{"compound": "C2H5(a) → CH3(a) + CH2(a), CoSi2(110), Co/Si termination", "method": "rev-vdW-DF2", "remark": "this method missed its lab check", "activation barrier from the adsorbed reactant [eV]": 1.42}
{"compound": "monoclinic hafnia", "system": "nearest-neighbor Sn_Hf–C_O pair, O site in a shell of 3 Hf, mean radius 2.08 Å, charge states +2 and +1 with net moments of 0 μB and 1 μB respectively, the +1 state being metastable", "method": "DFT (r2SCAN)", "remark": "it has rearranged away from the named sites; one charge is never the lowest (negative U); such energies were too low in their lab check", "vertical photoionization energy (electron release from charge +1) [eV]": 1.84}
{"compound": "the reaction CH3OH* → CH2OH* + H* on Mo(110) precovered with 2.3 (EtCp) per nm²", "system": "1.75 nm² cell", "method": "harmonic transition-state theory on rev-vdW-DF2", "remark": "this method missed its lab check on clean surfaces' barriers; any barrier to entering the layer is left out", "log10 of the reaction probability per collision from the gas (300 °C, if the layer doesn't block it)": -5.6}
{"compound": "the reaction Rh(MeCp)(chd)* → Rh(cyclo[CH2CHCHCHCHCH])(MeCp)* + H* on Rh(211) precovered with 1.7 (MeCp) per nm²", "system": "1.78 nm² cell, chd: 1,3-cyclohexadiene", "method": "optB88-vdW//rev-vdW-DF2", "remark": "the same calculation in rev-vdW-DF2 missed its lab check on clean surfaces' barriers; the layer has a lower arrangement that the search missed; the barrier may be too high, as the path starts above the reactants' lowest state; the saddle has no imaginary mode on a rigid slab; DFT didn't follow the whole path", "energy of the transition state relative to the gas-phase reactant [eV]": -1.50}
{"compound": "AuAl2", "space_group": "Fm-3m", "system": "free-standing 0.69 nm thick (111) film, 6 atomic layers, both faces Al-terminated and cut 0.87 Å above the next Au layer, 300 K, current along [10-1]", "method": "PBEsol + non-self-consistent spin-orbit coupling on rescaled r²SCAN geometries", "remark": "not checked against measurements", "ballistic conductance per width (Fermi level shifted by -0.2 eV) [G₀/nm]": 5.52, "ballistic conductance per width (Fermi level shifted by -0.1 eV) [G₀/nm]": 5.35, "ballistic conductance per width (Fermi level shifted by +0.1 eV) [G₀/nm]": 7.60, "ballistic conductance per width (Fermi level shifted by +0.2 eV) [G₀/nm]": 6.44}
{"compound": "reaction Ir(EtCp)(chd)* → Ir(EtCp)* + chd* on Ir(211) precovered with 5.5 H per nm²", "system": "1.82 nm² cell, chd: 1,3-cyclohexadiene", "method": "optB88-vdW//rev-vdW-DF2", "remark": "the same calculation in rev-vdW-DF2 missed its lab check on clean surfaces' barriers; DFT didn't follow the whole path; the saddle is mainly another motion than the bond's breaking", "energy of the transition state relative to the gas-phase reactant [eV]": -1.94}
{"compound": "α-quartz SiO2", "space_group": "P3221", "system": "Al on Si's site next to interstitial Li, charge -1, spin 1/2, about C1 symmetry, nucleus: O with 2 Si at 1.60 to 1.67 Å, 1.67 Å from the atom with the most spin", "method": "hybrid DFT (HSE06)", "remark": "this charge is never the stable one", "net p spin on the atom (in its PAW sphere) [electrons]": 0.064}
{"compound": "aqueous Ge–O bond hydrolysis in the SiGe oxide cluster model Ge(OH)F2-OSiH3", "system": "associative mechanism, in pure water, 3 extra water molecules treated explicitly", "method": "LC-ωPBE-D3(BJ)/SMD//B3LYP-D4", "remark": "this method missed its lab check", "Gibbs energy barrier at 25 °C (largest rise from the reactants or any minimum reached first, even off the path) [kJ/mol]": 28.1, "log10 of the Eyring rate per bond in s⁻¹ (25 °C, in pure water)": 7.9}
{"compound": "the reaction TiBr4* → TiBr3* + Br* on Si-terminated C54-TiSi2(111) precovered with 5.9 I per nm²", "system": "1.36 nm² cell", "method": "RPBE//rev-vdW-DF2", "remark": "the layer has a lower arrangement that the search missed; the layer rearranges into a higher form than its reference, and a lower one may exist; only an estimate, as no saddle converged; it binds differently on the clean surface", "energy of the transition state less that on the clean surface, both relative to the gas [eV]": 0.36}
{"compound": "the B20 CoSi(001) / 7 atomic planes of Ti-terminated rock-salt TiN(111) / B20 CoSi(001) junction", "system": "listed from the bottom up, matched at 5:12:5 surface cells, strained by up to 2.4%, each crystal's close-packed rows turned from the last one's by 7° then 7°", "method": "DFT (PBEsol)", "remark": "the same calculation in r2SCAN missed its lab check; an idealized interface", "work of adhesion (between the lower CoSi and the TiN) [J/m²]": 4.22}
{"compound": "bare p(2x2) Ge(100) slab with buckled Ge–Ge dimers", "system": "band of the rock of CH3 bonded to N (mixed with the antisymmetric N-C stretch of CH3 bonded to N; the 3rd highest in wavenumber of 3 such; 7 modes per cell) at the reacting site after the step Hf(NMe2)4 → Hf(NMe2)3* + NMe2*, in-plane cell area of 1.3 nm²", "method": "rev-vdW-DF2", "remark": "the product may have lower forms", "harmonic wavenumber (intensity-weighted mean) [cm-1]": 1045}
{"compound": "zinc-blende gallium(III) arsenide", "space_group": "No. 216", "system": "point defect Pt_i, total magnetization (μB): 1 for q = +1, 0 for q = 0", "method": "hybrid DFT (HSE06)", "remark": "from an extrapolated curve; such barriers missed their lab check, and real ones can be far lower", "Marcus capture barrier (electron capture at charge +1) [eV]": 0.89, "classical capture barrier from the configuration-coordinate curves (hole capture at charge 0) [eV]": 0.00, "Marcus capture barrier (hole capture at charge 0) [eV]": 0.00}